DFT results

crystal, symmetry, case, method, remark, mean electron effective mass [m_e], expt.
Bi2Sb2S3Te3, "R3m, #160", +3% equibiaxial strain in (001), PBE+D3(BJ), -, 0.18, -
TeF4, "P2_12_12_1, #19", under +1.5% shear between [001] and [010], PBEsol+D3(BJ), -, 1.11, -
InGaS2, -, "sheet, +1% uniaxial strain along a shortest lattice vector", GLLB-SC, -, 0.28, -
Ga4TeSe3, "P3m1, #156", -, DFT-PBE, -, 0.09, -
Al2PSb, "P3m1, #156", -0.5% [11-20] uniaxial strain, DFT-PBEsol, doubtful: the gap is so narrow that the bands may be inverted, 0.16, -
WMoSe2Te2, P3m1, -, DFT-PBE, -, 0.46, -
YAl3N4, P3m1, on the lattice of ScAl3N4, DFT-r2SCAN, doubtful, 0.39, -
Zn7Se2Te5, "R3m, #160", -2.4% equibiaxial strain in (0001), DFT-PBE, -, 0.09, -
CsRbBa2Cl6 (cesium rubidium barium chloride), "P4/mmm, #123", -, DFT-PBE, -, 0.49, -
ZnGeTi2O6, R3, -, DFT-PBE, -, 1.82, -
Ba3ZrTi2O9, Pmm2, -, DFT-PBEsol, -, 0.71, -
WMoTe4, -, "sheet, +2.4% biaxial strain in its plane", DFT-PBEsol, -, 0.37, -
WMo3S8 (tungsten molybdenum sulfide), "Pmm2, #25", +3% equibiaxial strain in (010), GFN1-xTB (tight binding), doubtful: it relaxed to a cell whose proportions differ from the given one's by over 8%, 0.77, -
Sn2SiS4, P21/c, "+4.5% uniaxial strain along [010], other dimensions held", rev-vdW-DF2, doubtful, 0.86, -
Ruddlesden-Popper Sr2SnO4, I4/mmm, -1.6% biaxial strain in the (110) plane, mBJ, -, 0.45, -
MgZnSe2, R3m, -, DFT-PBE, -, 0.13, -
AlTaO4, Cmmm, -, WC, -, 0.83, -
LiBaGaP2 (lithium barium gallium phosphide), "I-4m2, #119", -2% [001] uniaxial strain, PBE+D3, -, 0.32, -
normal spinel Mg2TiO4, -, -, rev-vdW-DF2, doubtful, 2.78, -
SnWO5, Pmn21, -1.2% uniaxial strain along [001], DFT-PBE, -, 0.67, -
high quartz (SiO2), -, -, SCAN, -, 0.52, "SiO2 (amorphous): electron mass 0.5 m_e (film, tunnelling effective mass, thermally grown thin oxide, Fowler-Nordheim tunnelling)"
Mg4SnO5 (magnesium tin oxide), "R-3m, #166", fixed Mg4ZnO5 cell, DFT-PBE, -, 0.62, -
MgGeO3, "C2/m, #12", +3% equibiaxial strain in (001), DFT-PBE, -, 0.30, -
Sn4S2SeTe, Pm, -, rev-vdW-DF2, -, 0.23, -
lonsdaleite (C), "P6_3/mmc, #194", -2% equibiaxial strain in (0001), rSCAN, -, 0.36, "unstrained C (diamond, Fd-3m): electron mass 0.386 m_e (single crystal, conductivity, time-resolved cyclotron resonance)"
chalcopyrite NaPN2, "I-42d, #122", -1.6% equibiaxial strain in (001), DFT-PBEsol, -, 0.77, -
AlIn3P4 (aluminum indium phosphide), "P-43m, #215", -, DFT-PBE, -, 0.09, -
GeSi3O8, "C2, #5", "+1.6% biaxial strain parallel to (001), zero out-of-plane strain", DFT (LDA), -, 0.58, -
Ge5SiP6, Cm, +2.4% uniaxial strain along [100], DFT (LDA), doubtful: the gap is so narrow that the bands may be inverted, 0.30, -
HfTi3O8, Cm, -3.6% biaxial strain in the (001) plane, DFT-PBEsol, doubtful, 2.25, -
Ge3Si3N8, "Pm, #6", "ε = +1.5% along [100], all other strain components zero", DFT-PBEsol, -, 0.36, -
Li2TaNbO6 (lithium tantalum niobium oxide), "R3, #146", -1% [0001] uniaxial strain, DFT-PBE, doubtful, 1.49, -